1. film of gold (111) on Ba5Nb4O15 (0001): r2SCAN+rVV10 (remark: this method failed a lab check: work of separation) interfacial work of separation 0.568 J/m2